Simulation summary

Q: What does harmonic transition-state theory on optB88-vdW//rev-vdW-DF2 give for the reaction SiH3SiH2* → SiH3* + SiH2* on Si-terminated IrSi(011) (axes b < a < c) (remark: the same calculation in rev-vdW-DF2 missed its lab check on barriers; an adsorbate has partly split; further bonds break past the saddle)?
A: The log10 of the forward rate constant in s⁻¹ (200 °C) is 5.6, the log10 of the forward rate constant in s⁻¹ (300 °C) is 6.9 and the log10 of the forward rate constant in s⁻¹ (400 °C) is 7.7.

Q: What does DFT-r2SCAN give for La interstitial in a-Ta4N5 (relaxed from the largest voids, mean over sites) (remark: not checked against measurements; a learned potential made the glass; the glass settled further at some sites)?
A: The solution energy (against bulk La) is -1.00 eV.

Q: What does DFT-r2SCAN give for H_i in alpha-quartz GeO2 (charge +1)?
A: The Bader charge of Ge (one atom 3.0 Å from the defect's centre) is 2.51 e, the Bader charge of O (mean over 2 atoms 3.1 Å from the defect's centre) is -1.27 e, the Bader charge of Ge (one atom 3.1 Å from the defect's centre) is 2.51 e, the Bader charge of O (mean over 2 atoms 3.3 Å from the defect's centre) is -1.25 e, the Bader charge of O (one atom 3.4 Å from the defect's centre) is -1.25 e and the Bader charge of Ge (one atom 3.4 Å from the defect's centre) is 2.52 e.

Q: What does ωB97X-D3(BJ) give for gaseous SiF3(NMe2)⁺ (doublet, cation of: (dimethylamino)trifluorosilane)?
A: The Hirshfeld charge on the Si atom is 0.73 e, the Hirshfeld charge on each F atom is -0.13 e, the Hirshfeld charge on the dimethylamido ligand is 0.67 e, the Hirshfeld spin population on the Si atom is 0.04, the Hirshfeld spin population on each F atom is 0.00 and the Hirshfeld spin population on the dimethylamido ligand is 0.94.

Q: What does r²SCAN+rVV10 give for MoCl5 adsorbed on a full inhibitor layer of butanethiol (bound by BuSH + OH* → C4H9S* + H2O; 3.3 per nm²) on amorphous HfO2 with 6.7 OH per nm² (1.19 nm² cell) (remark: one patch of a glass that a learned potential made)?
A: The shortest distance from the molecule's Cl to the surface's H is 2.17 Å, the shortest distance from the molecule's Mo to an inhibitor's S is 2.42 Å, the height of the precursor's Mo above the undisturbed layer's top heavy atom is -1.2 Å and the net Bader charge of the adsorbed molecule is -0.41 e.

Task: estimate the r²SCAN+rVV10 on r²SCAN geometries result for an extra Mo atom in organosilicate glass (SiCOH) with one methyl group to three Si (charge 0, mean over cells' lowest sites) (remark: not checked against measurements; the glass is a bond-switching model).
Answer: solution energy (against bulk Mo) 4.85 eV and solution energy (against a free Mo atom) -1.13 eV

Q: What does PBEsol (partly with r²SCAN force constants) + T-matrix give for Ni_C in 4H-SiC (P6_3mc) (4H polytype, quasi-cubic (k) C site, neutral) (remark: not checked against measurements; from a small supercell, whose images affect the defect strongly)?
A: The resonant phonon-scattering frequency is 3.5 THz.

Task: estimate the r²SCAN+rVV10 result for the etch step (*Ge)GeF3 + HF(g) + HF(g) → *GeH + GeF4(g) + HF(g) (HF breaking the last Ge-Ge back bond, with a second HF as the proton's relay; once the site has reacted with 2 HF) on (2×1)-reconstructed Ge(100) surface with each dimer atom capped by a single H (1.28 nm² cell) (remark: may include the relief of strain in an etched pit; other bonds change too).
Answer: zero-point correction to the reaction energy (from the separated reactants to the separated products) -0.04 eV

Q: What does DFT-r2SCAN give for W migration by the vacancy mechanism in Ti (P63/mmc) (on Ti's site, paired with a vacancy of Ti) (remark: not checked against measurements; a lower path may be missing)?
A: The migration barrier (within the (001) plane) is 0.61 eV, the upper bound on the migration barrier (in all three dimensions) is 0.63 eV and the top of the highest hop in which the guest moves (above the lowest guest-vacancy pair) is 0.61 eV.

Q: What does DD-RSH-CAM give for interstitial Mg in cristobalite-like GeSe2 (I-42d) (remark: a further charge may be stable; a lower state may be missing; this method missed its lab check)?
A: The highest stable charge is 2 e and the lowest stable charge is 0.00 e.

Task: estimate the DFT-r2SCAN result for Gd–Ce co-doped polar o-phase ZrO2 (Pca2_1) with Gd on 6.25% and Ce on 3.12% of cation sites, compensated by vacancies on 1.56% of O sites (stress-free, one quasi-random Zr29Gd2CeO63 cell, uniform polarization reversal with the polar and spacer layers swapping roles) (remark: the same calculation in r2SCAN+rVV10 missed its lab check; real films switch at far lower fields).
Answer: intrinsic coercive field from the path's steepest slope (forward) 6.9 MV/cm and intrinsic coercive field from the path's steepest slope (backward) 4.4 MV/cm

Q: What does transition-state theory on rev-vdW-DF2//r²SCAN+rVV10 give for the reaction Ru(tmm)(CO)3 → Ru(tmm)(CO)2* + CO (Ru(tmm)(CO)3 = tricarbonyl(trimethylenemethane)ruthenium) on α-cristobalite SiO2(101) with 4.9 Cl per nm² (1.63 nm² cell, gas at 10 Pa) (remark: this method missed its lab check on sticking probabilities)?
A: The log10 of the net rate per site in s⁻¹, ignoring competing reactions (150 °C) is -17.1, the log10 of the net rate per site in s⁻¹, ignoring competing reactions (250 °C) is -13.7, the log10 of the net rate per site in s⁻¹, ignoring competing reactions (350 °C) is -11.3 and the log10 of the net rate per site in s⁻¹, ignoring competing reactions (450 °C) is -9.6.